Simulation summary

According to r²SCAN, the Cl_{O}–Cl_{O} center in corundum (aluminum(III) oxide) (charge 0, atom: O with 3 Al at 1.78 to 1.91 Å, 2.2 Å from the defect) (remark: leaves out electrons in basins with no nucleus) has a ground-state q_Bader(O) of -1.63 e and a Δq_Bader(O) relative to the pristine bulk of 0.04 e.

According to r²SCAN on r²SCAN+rVV10 geometries, a surface O atom (bonded to H and Si, and to Hf of the adsorbate; level with the adsorbate-free surface's top heavy atom) beside the adsorbed product of the step O-H* + HfCp(NMe2)3 → O-Hf(NMe2)3* + CpH on (101) surface of α-cristobalite SiO2 with a single-silanol density of 4.9 nm⁻² (coverage 0.61 per nm²) (remark: the product may have lower forms) has a Bader atomic charge q(O) in the electronic ground state of -1.49 e and a final-state partial charge on O from Bader analysis, including the charge of the core hole of -1.05 e.

At the r²SCAN level, Rh_{i} in monoclinic hafnium(IV) oxide (P2_1/c) (charge +1) shows an average net Bader charge of 4 oxygen atoms at a distance of 2.0 Å from the defect centre of -1.23 e, an average net Bader charge of 2 hafnium atoms at a distance of 2.5 Å from the defect centre of 2.57 e, an average net Bader charge of 2 oxygen atoms at a distance of 2.8 Å from the defect centre of -1.35 e, an average net Bader charge of 2 hafnium atoms at a distance of 2.9 Å from the defect centre of 2.64 e, an average net Bader charge of 2 oxygen atoms at a distance of 3.1 Å from the defect centre of -1.35 e and an average net Bader charge of 2 hafnium atoms at a distance of 3.3 Å from the defect centre of 2.65 e.

At the r²SCAN level, the F_{O}–v_{Hf} center in HfZrO4 (hafnium zirconate) (Pc) (polar orthorhombic phase, Hf and Zr in alternate (001) planes, charge -3, on the O site with 2 Hf at 2.04 to 2.13 Å and 1 Zr at 2.17 Å) shows an average net Bader charge of 3 oxygen atoms at a distance of 3.1 Å from the defect centre of -1.31 e, a Q_O (Bader, single atom at r = 3.3 Å from the defect centre) of -1.34 e, a Bader charge of one O atom 3.4 Å from the defect center (lower value of the 2 types at that distance) of -1.33 e, a Bader charge of one O atom 3.4 Å from the defect center (higher value of the 2 types at that distance) of -1.27 e, a Q_Zr (Bader, single atom at r = 3.4 Å from the defect centre) of 2.63 e and a Q_O (Bader, single atom at r = 3.5 Å from the defect centre) of -1.35 e.

At the r²SCAN level, Se_{O} in wurtzite zinc monoxide (P6_3mc) (charge +2, atom: O with 1 Se at 1.94 Å and 3 Zn at 2.02 to 2.12 Å, 1.9 Å from the defect) shows a ground-state q_Bader(O) of -1.08 e and a Δq_Bader(O) relative to the pristine bulk of 0.19 e.

According to r²SCAN on r²SCAN+rVV10 geometries, a surface O atom (bonded to C of the adsorbate; 1.9 Å above the adsorbate-free surface's top heavy atom) beside reacted CF (split into CO (with O from the slab, on Ir) and F (on Ir)) on Ir(111), with a quarter layer of O in fcc hollows (2×2) (coverage 0.98 per nm²) (remark: other products may be lower) has a Bader atomic charge q(O) in the electronic ground state of -1.09 e and a final-state partial charge on O from Bader analysis, including the charge of the core hole of -0.68 e.

According to r²SCAN, the Ge_{Zr}–F_{i} center in monoclinic zirconium(IV) oxide (charge -1, on the O site with 3 Zr at 2.05 to 2.16 Å) has a Q_O (Bader, single atom at r = 1.6 Å from the defect centre) of -1.27 e, a Q_O (Bader, single atom at r = 2.0 Å from the defect centre) of -1.33 e, a Q_Zr (Bader, single atom at r = 2.0 Å from the defect centre) of 2.68 e, a Q_O (Bader, single atom at r = 2.1 Å from the defect centre) of -1.30 e, a Q_Zr (Bader, single atom at r = 2.1 Å from the defect centre) of 2.67 e and a Q_O (Bader, single atom at r = 2.6 Å from the defect centre) of -1.29 e.

According to r²SCAN, interstitial oxygen at a coherent (112) twin boundary in Mo (molybdenum) (Im-3m) has an oxygen Bader net charge at the most energetically favourable site within the fault of -1.29 e, a nearest-neighbour distance of O at the lowest-energy site in the fault of 2.025 Å, a Q_Bader(O), far from the fault of -1.28 e, a shortest interatomic distance to O at a site far from the fault of 1.954 Å and a relaxation volume Ω_rel in the bulk-like region distant from the fault of 8.5 Å^3.

At the r²SCAN on r²SCAN+rVV10 geometries level, an O atom (bonded to H and C, and to Ta of the surface) of intact adsorbed acetic acid on distorted form of the adsorbate-free c-TaN(100) surface (coverage 0.65 per nm²) (remark: the thin slab distorts; the surface is metastable, as it has a lower form; at best metastable, as a reacted form is lower) shows a Bader atomic charge q(O) in the electronic ground state of -1.15 e, a final-state partial charge on O from Bader analysis, including the charge of the core hole of -1.06 e and a screening electrons gained by the adsorbate with the core hole (Bader count, which overstates charge transfer) of 0.57.

At the r²SCAN level, an O atom (bonded to 4 Hf at 2.12 to 2.29 Å; 4.1 Å into the amorphous HfO2 from the electrode's outer plane) in a stack of TaN(001)/a-HfO2/TaN(001) stack (remark: one small model of the interface) shows a net atomic charge of O from Bader analysis of the ground state of -1.36 e and an increase in electron population on the core-hole atom from states within about 1 eV of the Fermi energy of 0.00.

At the r²SCAN on r²SCAN+rVV10 geometries level, a surface O atom (bonded to H and In, and to Al of the adsorbate; 0.3 Å above the adsorbate-free surface's top heavy atom) beside the adsorbed product of the step O-AlMe2* + H2O → O-AlMe(OH)* + CH4 (earlier: AlMe3 monomer binds at O-H and loses Me as CH4) on a-InGaZnO4 functionalized with OH at 6.9 groups/nm² (coverage 0.86 per nm²) (remark: one small patch, and a learned potential made the glass; the surface is metastable, as it has a lower form; the product may have lower forms) shows a Bader atomic charge q(O) in the electronic ground state of -1.40 e and a final-state partial charge on O from Bader analysis, including the charge of the core hole of -0.82 e.

According to r²SCAN, an O atom (bonded to 3 Al at 1.77 to 1.92 Å; 2.7 Å from the defect's centre; 3.8 Å into the amorphous Al2O3 from the electrode's outer plane) at H on O's site (1.8 Å into the amorphous Al2O3 from the electrode's outer plane) in a stack of amorphous Al2O3 film with TiN(001) top and bottom electrodes and 5.2 × 10¹⁴ cm⁻² of extra oxygen (remark: one small model of the interface; the stack has a lower, rebuilt form) has a net atomic charge of O from Bader analysis of the ground state of -1.73 e and an increase in electron population on the core-hole atom from states within about 1 eV of the Fermi energy of 0.00.

At the r²SCAN on r²SCAN+rVV10 geometries level, an O atom (bonded to C, and to Si of the surface) of intact adsorbed acetic acid on pristine NiSi(010) in the Pnma setting with b as the smallest lattice parameter (coverage 0.89 per nm²) (remark: the thin slab distorts; the surface is metastable, as it has a lower form; at best metastable, as a reacted form is lower) shows a Bader atomic charge q(O) in the electronic ground state of -1.40 e, a final-state partial charge on O from Bader analysis, including the charge of the core hole of -0.84 e and a screening electrons gained by the adsorbate with the core hole (Bader count, which overstates charge transfer) of 0.43.

According to r²SCAN on r²SCAN+rVV10 geometries, an O atom (bonded to S, and to Si of the surface) of intact adsorbed SOCl2 on clean Si(100)-p(2×2) with buckled dimers (coverage 0.85 per nm²) (remark: at best metastable, as a reacted form is lower; a bond of the surface opens) has a Bader atomic charge q(O) in the electronic ground state of -1.35 e.

At the r²SCAN level, S_{O} in β-gallium sesquioxide (C2/m) (charge +2, on the O site with 3 Ga at 1.84 to 1.94 Å) shows a Q_O (Bader, single atom at r = 4.3 Å from the defect centre) of -1.29 e and a Q_Ga (Bader, single atom at r = 4.3 Å from the defect centre) of 1.96 e.

At the r²SCAN level, an additional O atom in a-Al60Ti40 (in one cell, at the highest saddle of the easiest endless path, with nearby atoms Al 1.83, Al 1.86, Ti 1.96, Ti 2.47 Å away) (remark: a learned potential made the glass) shows an atoms-in-molecules (AIM) net charge on the O atom of -1.66 e, an approximate volume change per added O atom of 7.3 Å^3, a change in the cell's magnetic moment on adding O of 1.72 μB and a displacement of the most displaced host atom (Al) of 0.56 Å.